Calculated properties

crystal, symmetry, system, functional, remark, result
hafnium silicate, #141, substitutional Ir on the Si site, DD-RSH-CAM, -, "shortest Ir–O separation, defect charge +2 1.73 Å; off-centre displacement of the Ir atom at charge +2 0.30 Å; shortest Ir–O separation, defect charge +1 1.79 Å; off-centre displacement of the Ir atom at charge +1 0.00 Å; shortest Ir–O separation, defect charge 0 1.84 Å; off-centre displacement of the Ir atom at charge 0 0.01 Å"
beta-Ga2O3, C2/m, "Zr on Ga's site next to a vacancy of O, on the Ga site with 6 O neighbours at a mean 2.00 Å and the O site with 3 Ga neighbours at a mean 1.87 Å, net spin 0 μB at charge +1 and 1 μB at charge 0", DFT-HSE06, "the pair isn't bound at some charges; the host also self-traps holes; from an extrapolated curve; such barriers missed their lab check, and real ones can be far lower", hole capture barrier from Marcus theory (initial charge state 0) 1.52 eV
amorphous In-Ga-Zn oxide (In:Ga:Zn = 1:2:1), -, "O atom (bonded to 1 Ga and 2 Zn; 2.86 Å from the defect) at an O vacancy holding one H (charge -1; as H on metal; the missing O was bonded to 1 In and 2 Ga; nearest metals Ga at 1.9 Å, Ga at 1.9 Å, Zn at 3.0 Å, Ga at 3.1 Å and Ga at 3.2 Å)", HSE06 on r2SCAN geometries, "such values missed their lab check; a learned potential made the glass; it may ionize in a larger cell; metals trap two of the electrons, and in HSE06 such forms are almost never as stable as charge +1; includes a lasting rearrangement of the glass", ¹⁷O quadrupole coupling constant (C_Q) 5.78 MHz
low quartz (silica), -, "substitutional Ge on the Si site adjacent to a Cu interstitial, charge +1", DFT-r2SCAN, such values missed their lab check, "initial-state Si 2p BE shift vs. pristine bulk (one atom at 4.0 Å from the defect center, lower-valued of 2 distinct environments there) 0.71 eV; initial-state Si 2p core-level binding energy shift relative to the pristine crystal for an atom 4.0 Å from the defect center (higher value of 2 inequivalent site types at that distance) 1.18 eV"
alpha-alumina, #167, "substitutional W on the Al site, net spin 2 μB at charge +1 and 3 μB at charge 0", DD-r2SCAN, a lower state was found; such values missed their lab check, "vertical transition energy for radiative electron capture, initial charge state +1 3.81 eV; vertical excitation energy from the defect level to the CBM, initial charge state 0 6.13 eV; vertical optical emission energy, defect to valence band, charge 0 before capture 4.02 eV; vertical hole photoionization energy of the defect in charge state +1 6.34 eV"
Ni(CO)4* → Ni(CO)3* + CO* on the Al/Ni-terminated NiAl(110) surface with 12.8 preadsorbed Al atoms/nm², -, 0.94 nm² cell, RPBE//rev-vdW-DF2, this method puts whole depositions too far uphill; the surface itself rearranges; an adsorbed state may be short-lived, "surface reaction energy ΔE, each adsorbate in its own cell -0.19 eV"
monoclinic arsenic triselenide, -, Ni interstitial, r2SCAN+rVV10, a lower state may be missing, unpaired electron number in the q = +2 state 2; unpaired electron number in the q = +1 state 1; unpaired electron number in the q = 0 state 0.0; unpaired electron number in the q = -2 state 0.0; μ_Ni in the PAW sphere at defect charge state q = +2 1.28 μB; μ_Ni in the PAW sphere at defect charge state q = +1 0.77 μB
"Cl-covered Si(001)-2×1, with one C atom just under the site", -, "reaction SiCl2(g) + Cl* → SiCl3* (insertion in a surface bond) at a surface Si atom, 2.36 nm² cell", RPBE//r2SCAN+rVV10, not checked against measurements, "E_act, greatest rise from an energy minimum to a first-order saddle point 0.99 eV; ETS relative to separated reactants 1.16 eV; ΔE‡_rev, largest rise from a minimum to a saddle 1.18 eV"
reaction Ti(N(CH3)2)2Cl2* + Si* → Ti(N(CH3)2)2Cl* + SiCl* on Si/Ti-terminated C54-TiSi2(131) (axes a < b < c), -, -, rev-vdW-DF2, "the saddle has no imaginary mode on a rigid slab; the barrier may be too low, as DFT didn't follow the whole path", transition-state Ti–Cl bond length for the bond being broken 4.70 Å; TS Cl···Si distance (bond formation) 2.29 Å; net QTAIM charge on the adsorbate in the transition state -0.63 e; ZPE(TS) − ZPE(reactant state) -0.05 eV
monoclinic hafnium oxide, #14, "substitutional Ti on the Hf site adjacent to interstitial O, charge -1, spin 1/2, about C1 symmetry, nucleus: O with 2 O at 2.03 to 2.30 Å and 3 Hf at 2.12 to 2.32 Å, part of the defect and with the most spin", DFT-HSE06, this charge is never the stable one, Np↑ − Np↓ in the atom's PAW sphere 0.508 electrons
inward migration of phosphorus at the Si/Ti-terminated (210) surface of TiSi, -, "axes b < c < a, 1.0 P atoms/nm², from its most stable site up to 2.15 Å deep to that 2.15 to 4.3 Å deep", rev-vdW-DF2, "not checked against measurements; metastable, as a structure with a displaced host atom lies over 1 eV lower; the saddle leads to a state with a displaced host atom; not the effective barrier, as the route passes a lower minimum that would trap the atom", "saddle-point energy relative to the initial site, ZPE not included 1.19 eV"
the reaction MoF6* → MoF5* + F* on Mo(321) precovered with 10.8 F per nm², -, 1.11 nm² cell, rev-vdW-DF2, this method missed its lab check on clean surfaces' barriers; it may split as it lands, activation energy from the adsorbed reactant 0.21 eV
nickel, #225, "freestanding 0.8 nm (111) film, 4 atomic layers", RPBE on rescaled PBEsol geometries, -, maximum magnetic moment per atomic site 0.70 μB; minimum atomic magnetic moment m_min (negative when opposite to the largest moment) 0.69 μB; signed sum of atomic magnetic moments in the 4-atom cell 2.78 μB
wurtzite aluminum nitride, -, "substitutional Ge on the Al site adjacent to substitutional Hf on the Al site, charge +1, spin 1/2, about C1 symmetry, nucleus: N with 3 Al at 1.89 to 1.92 Å and 1 Ge at 1.91 Å, 1.91 Å from the atom with the most spin", PBEsol on HSE06 geometries, this charge is never the stable one, ¹⁴N isotropic hyperfine coupling constant 47.6 MHz; axial part b of the ¹⁴N hyperfine interaction (A∥ = a_iso + 2b) 4.36 MHz; quadrupolar coupling constant CQ for nitrogen-14 1.69 MHz; net unpaired spin inside the atomic Voronoi polyhedron 0.101 electrons
missing Si atom near the Al2O3/4H-SiC(0001) interface, -, "3.3 Å into the 4H-SiC from interface 1, the Si face, (0001), of 4H-SiC against Al2O3, at a site bonded to 4 C", DFT-HSE06, one site in one model; this method missed its lab check, "isotropic hyperfine constant a_iso for C-13 on the atom carrying the most spin, charge state -3 131.0 MHz"
"aqueous conversion of [Pb(C2O4)(OH)(H2O)]⁻ (distorted seesaw, singlet, ligand bound by 2 carboxyl O) to [Pb(C2O4)(OH)]⁻ (trigonal pyramidal, singlet, ligand bound by 2 carboxyl O)", -, "balanced by liquid water; ligand, in any protonation state: oxalate", PBE0-D3(BJ)/SMD//B3LYP-D4 with no outer waters, not checked against measurements, standard Gibbs free energy change at 25 °C -9.6 kJ/mol
gallium nitride, #186, "copper on the gallium sublattice at a threading edge dislocation with b = 1/3⟨11-20⟩, Burgers vector 1/3⟨11-20⟩, line along [0001], glide plane (1-100), core structure: 5/7 ring, one defect per 10.4 Å of line", DFT-r2SCAN, -, "dNN(Cu), bulk, q = -1 1.96 Å; q_Löwdin(Cu), bulk, defect charge -1 1.23 e; Hirshfeld-projected atomic moment of copper in the bulk for defect charge -1 0.62 μB"
otherwise clean InAs(110), -, "reaction SiH3* → SiH2* + H* (decomposition of an adsorbed fragment; the group's H moves to a surface In atom that is two bonds from its site, and its Si atom bonds to a surface As atom that is bonded to its site) at two bonded surface atoms (In-SiH3 and As-H), 1.57 nm² cell", transition-state theory on r2SCAN+rVV10, this method missed its lab check on barriers, log10 of the rate constant in s⁻¹ at 400 °C 0.7; log10 of the rate constant in s⁻¹ at 550 °C 2.8; log10 of the rate constant in s⁻¹ at 700 °C 4.2
Sn at the symmetric Σ9 (114)[1-10] tilt GB in Rh (fcc), -, "substituting for Rh, 0.82 solute atoms per nm²", PBEsol + Landauer transport, the same calculation in r2SCAN missed its lab check on pure metals' clean boundaries; may not be converged, ΔγGB (specific resistance change from the clean GB) 0.050 fΩ m²; ASR (area-specific resistance) 0.469 fΩ m²; average reflection probability R 52.5 %; G/A (Landauer) 1.119 ×10¹⁵ S/m²
gaseous SnH(OMe)2, -, name: hydridodimethoxotin, G0W0@ωB97X-D3(BJ)//ωB97X-D3(BJ), not checked against measurements, "ionisation energy of occupied level 7, counted from the highest, degenerate levels grouped 12.9 eV; ionisation energy of occupied level 8, counted from the highest, degenerate levels grouped 13.4 eV; ionisation energy of occupied level 9, counted from the highest, degenerate levels grouped 14.8 eV; ionisation energy of occupied level 10, counted from the highest, degenerate levels grouped 15.1 eV; ionisation energy of occupied level 11, counted from the highest, degenerate levels grouped 15.4 eV; ionisation energy of occupied level 12, counted from the highest, degenerate levels grouped 15.5 eV"
AlGa3P4, #215, "substitutional Ti on the Ga site, an ordered alloy, with the pure elements as reservoirs", r2SCAN with HSE06 band edges, not checked against measurements, midgap formation energy 0.45 eV; preferred defect charge q with the electron chemical potential at mid-gap 0.00 e
HZO, #7, "substitutional Al on the Hf site adjacent to substitutional F on the O site, polar orthorhombic phase, Hf and Zr in alternate (001) planes, charge -1, spin 1/2, on the O site with 2 Hf and 1 Zr at a mean 2.11 Å, about C1 symmetry, nucleus: O with 2 Hf at 2.03 to 2.16 Å and 1 Zr at 2.12 Å, 3.51 Å from the atom with the most spin", DFT-HSE06, -, ¹⁷O A_iso -21.3 MHz; anisotropic ¹⁷O hyperfine coupling constant b (A∥ = a + 2b) -3.38 MHz; oxygen-17 quadrupole coupling constant (QCC) 1.76 MHz; EFG asymmetry parameter η 0.43; net unpaired spin inside the atomic Voronoi polyhedron 0.051 electrons; s-projected spin magnetization within the atom's PAW sphere 0.002 electrons
amorphous Ta2O5 surface with OH at an areal density of 4.7 nm⁻², -, "surface O atom (bonded to Ta, and to Zr of the adsorbate; 0.4 Å below the adsorbate-free surface's top heavy atom) beside the adsorbed product of the step O-H* + ZrCp(NMe2)3 → O-Zr(C5H5)(NMe2)2* + HNMe2, coverage 0.79 per nm²", r2SCAN on r2SCAN+rVV10 geometries, "one small patch, and a learned potential made the glass; the surface is metastable, as it has a lower form; the product may have lower forms", ground-state Bader charge of O -1.18 e; Bader charge of O with the core hole (hole charge included) -0.72 e
amorphous Ga-Zn oxide (Ga:Zn = 1:5), -, "Zn atom (with a share of the trapped electrons; neighbours O at 1.99, 2.00 and 2.19 Å; nearest metal Ga at 2.44 Å; 1.75 Å from the defect) at an O vacancy (charge 0; the missing O was bonded to 1 Ga and 3 Zn; nearest metals Ga at 1.6 Å, Zn at 1.7 Å, Zn at 2.6 Å, Zn at 2.8 Å and Ga at 3.2 Å)", LAK on r2SCAN geometries, such values missed their lab check; a learned potential made the glass, ⁶⁷Zn quadrupole coupling constant (C_Q) 26.2 MHz; EFG asymmetry parameter η 0.84
cubic yttrium oxide, #206, "H interstitial, net spin 0 μB at charge +1 and 1 μB at charge 0", DD-r2SCAN, one charge is never the lowest (negative U); the host also self-traps holes; such values missed their lab check, emission bandwidth at 0 K for hole capture by a center of charge 0 0.57 eV
third transition state in the aqueous cleavage of the Zr-O bond of Zr(OH)3-OZr(OH)3 (a cluster model of ZrO2) by acetic acid, -, "3 further explicit waters, etchant at 1 mol/L, a path on which the metal first binds the new group; at this point: Zr-O breaks", B3LYP-D4/C-PCM, -, Zr–O distance to the leaving group 2.887 Å; magnitude of the imaginary vibrational frequency 116 cm-1
gaseous BMe2(CH2Ph), -, name: (benzyl)dimethylborane, G0W0@ωB97X-D3(BJ)//ωB97X-D3(BJ), -, "ionisation energy of occupied level 13, counted from the highest, degenerate levels grouped 15.4 eV; ionisation energy of occupied level 14, counted from the highest, degenerate levels grouped 17.0 eV; ionisation energy of occupied level 15, counted from the highest, degenerate levels grouped 19.0 eV; ionisation energy of occupied level 16, counted from the highest, degenerate levels grouped 19.6 eV"
bare Nb(110), -, "ordered monolayer of the carboxylic acid C19H38O2 (R-COOH → RCOO* + ½ H2, R = octadecyl), 5.21 molecules per nm², 2 per cell", optB88-vdW on rev-vdW-DF2 geometries, "this kind of calculation missed its lab check; such changes were mostly too negative; noisy by about 0.05 eV; a carboxylate has bent over, and binds through its carbon too", ΔΦ -1.07 eV
an extra Ag atom in organosilicate glass (SiCOH) with one methyl group to three Si, -, "charge 0, mean over cells' lowest sites", DFT-r2SCAN, not checked against measurements; the glass is a bond-switching model, solution energy with respect to elemental bulk Ag 2.62 eV; solution energy relative to a free Ag atom -0.25 eV
bare monoclinic WO3(001), -, "reaction N2H4 → NHNH2* + H* (dissociative adsorption), 1.08 nm² cell", transition-state theory on r2SCAN+rVV10, "this method missed its lab check on barriers; charge probably enters the slab's conduction band, so it's sensitive to the k-mesh and method", "log10 of the surface reaction rate constant in s⁻¹, starting from the adsorbed state, at 100 °C 0.5; log10 of the surface reaction rate constant in s⁻¹, starting from the adsorbed state, at 200 °C 3.1; log10 of the surface reaction rate constant in s⁻¹, starting from the adsorbed state, at 300 °C 4.8; log10 of the surface reaction rate constant in s⁻¹, starting from the adsorbed state, at 400 °C 6.0"
reaction Ti(N(CH3)2)3(Cp)* → Ti(cyclo[CCHCHCHCH])(N(CH3)2)3* + H* on N/Ti-terminated TiN(100), -, -, optB88-vdW//rev-vdW-DF2, the same calculation in rev-vdW-DF2 missed its lab check, activation energy from the adsorbed reactant 1.02 eV
zinc-blende boron arsenide, -, "substitutional Be on the B site adjacent to substitutional Si on the B site, charge 0, atom: As with 2 B at 2.04 Å, 1 Be at 2.13 Å and 1 Si at 2.26 Å, 2.1 Å from the defect", r2SCAN ΔSCF, such values missed their lab check; one k-point can split like atoms by about 0.3 eV, As 3d core-level shift relative to the perfect crystal -0.37 eV; As 3d initial-state CLS vs. defect-free bulk -0.38 eV; final-state contribution to the As 3d core-level shift relative to the perfect crystal 0.01 eV